First-principles data

hexagonal Hf3Co2In3 [P-62m] was studied in r²SCAN, where its magnetization M equals 0.0 μB per atom.

Within HSE06+D3, BiGaSe3 [Ama2] is found to have a theoretical direct gap Eg^dir of 1.88 eV, a theoretical band gap including spin-orbit coupling of 1.49 eV, a density of 6.26 g cm⁻³ and an energy above the convex hull of competing phases of 52 meV per atom.

tetragonal Ag2BeSiS4 [I-4] was studied in r²SCAN+rVV10, where its bulk modulus B equals 78 GPa.

Within r²SCAN+rVV10, Ce5Sn3 [I4/mcm] is found to have a maximum atomic magnetic moment μ_max of 1.33 Bohr magnetons, a Js of 0.41 T and a magnitude of the spin polarisation P at the Fermi energy of 58 %.

Within G0W0@r²SCAN (with r²SCAN's spin-orbit coupling added), orthorhombic GeSi2Se6 [Ibam] is found to have a theoretical G0W0+SOC direct band gap of 3.18 eV and a theoretical offset of the smallest direct gap above the band gap in G0W0 with SOC of 0.17 eV.

hexagonal ScFeGe [P-62m] was studied in r²SCAN, where its E_form equals -0.6 eV/atom.

The (11-2) surface of Y5Ru2O12 [C2/m] was studied in the study of adsorption in HSE06 (starting from r²SCAN's structures), where its OH adsorption energy (HSE06) equals 0.78 eV.

Within r²SCAN, the (0 1 1) surface plane of monoclinic thorium tellurite [P2_1/c] is found to have a surface formation energy of 0.5 J/m².

Within RPBE, the (0001) surface plane of hexagonal Ca2Co2Cl [P6_3/mmc] is found to have a hydrogen adsorption energy calculated with the RPBE functional of -0.27 eV, a sulfur adsorption energy calculated with the RPBE functional of -1.385 eV and a ΔE_H* − ΔE_S* (RPBE) of 1.12 eV.

Within r²SCAN, tetragonal ScNbGe [P4/nmm] is found to have a modulus of elasticity in shear of 45 GPa and a modulus of elasticity in tension of 120 GPa.

Within r²SCAN+rVV10, cubic K3NbTe4 [I-43m] is found to have a V/N of 38 Å^3/atom.

In experiments on Zn3As2 (P42/nmc), the density is 5.578 g/cm³ (D5_9, tetragonal). Zn3As2 [P42/nmc] was studied in r²SCAN, where its density equals 5.66 g cm⁻³, its energy above the convex hull of competing phases equals -61 meV per atom and its E_coh per atom equals 2.25 eV/atom.

Li2TiBr6 [R-3] was studied in HSE06+D3, where its V/N equals 24 Å^3/atom.

tetragonal BaZnPF [P4/nmm] was studied in r²SCAN (remark: no self-trapped carrier was found), where its energy gain upon hole self-trapping equals 0.00 eV.

Cs2CoSiO4 [Cmc21] was studied in r²SCAN+U, where its E_form equals -2.3 eV/atom.

Within r²SCAN+rVV10, triclinic Ag2ZnGeTeS3 [P1] is found to have an E_form of -0.4 eV/atom.

SrPt4Si4 [I422] was studied in r²SCAN, where its V/N equals 18 Å^3/atom.

Within r²SCAN, triclinic BaLa17Sc6O36 [P1] (remark: the magnetic order is undecided) is found to have a magnetization M of 0.0 μB per atom.

tetragonal Mn2AlSi [I4/mmm] was studied in r²SCAN, where its density equals 5.31 g cm⁻³ and its Fermi-level density of states equals 0.61 per eV per atom.

Within r²SCAN+rVV10, orthorhombic Y3Sb2Te [Immm] is found to have an E_form of -1.5 eV/atom.

Within r²SCAN, the (0 0 1) surface plane of monoclinic La3Ni2Ga3 [C2/m] (spin polarisation off) is found to have a surface formation energy of 0.9 J/m².

Within r²SCAN+rVV10, orthorhombic Ho5CoBi2 [Pnma] is found to have an E_form of -0.7 eV/atom.

The (0 1 0) surface plane of B33 ZrNi was studied in r²SCAN (remark: on (010), with the saddle 0.36 eV below the gas), where its r2SCAN activation energy for NH3 dissociation from the gas phase equals 0.00 eV.

monoclinic TaNb2C3 [C2/m] was studied in r²SCAN, where its E_form equals -0.7 eV/atom.